Simulation summary

KNi2Sb2P2 (Immm) | DFT (PBEsol) | lowest optical phonon at the zone centre (negative if imaginary) 60.58 cm⁻¹
cesium silver iridium chloride (Cs2AgIrCl6) (Fm-3m, #225), (110) face, 7.1 Å thick film | sX-LDA | ionization potential 6.82 eV
Zr7TiO4 (P3m1) | SevenNet-l3i5 (machine-learned potential) (remark: doubtful: it relaxed to a cell whose proportions differ from the given one's by over 8%) | volume 15.4 Å³ per atom
SrIrSiGe2 (Fmm2, #42) | r2SCAN meta-GGA | volume 19.6 Å³ per atom
Ca-La-Pd compound CaLa2Pd3 (P4/mmm, #123) | r2SCAN meta-GGA | lattice constant a 3.606 Å | lattice constant c 10.97 Å
Mg-Pt-Ni compound Mg2Pt9Ni (P4/mmm, #123) | r2SCAN meta-GGA | density of states within about 0.4 eV of the Fermi level 0.945 states/eV per atom
Ti2WGe2 (P4/mbm), V substituting for Ti, 1 in 12 | r2SCAN meta-GGA | density of states within about 0.4 eV of the Fermi level 0.453 states/eV per atom
RbBrF6 (R-3m, #166) | HSE06 hybrid DFT | formation energy -1.45 eV per atom
BSi2As (I-42d, #122) | vdW-DF3-opt2 (remark: doubtful: the gap is so narrow that the bands may be crossed or inverted) | calculated smallest direct gap 0.068 eV
In3AsSSe2(100) (Pmn2_1, #31), 6.2 Å thick film | HSE06 hybrid DFT | calculated smallest direct gap 1.995 eV
scandium zirconium aluminum carbide (Sc2ZrAlC) (P4/mmm, #123), v_Zr[0], 30-atom supercell, referenced to the pure elements | HSE06 hybrid DFT (remark: doubtful: it includes the strain energy of another functional's geometry) | formation energy 3.41 eV
calcium titanium lead oxide (CaTiPbO5) (P-1, #2) | DFT (PBEsol) (remark: doubtful: the cell and its end members may not have kept one structure) | energy of mixing from CaTi2O5 and CaPb2O5 in the P-1 structure 50.14 meV/atom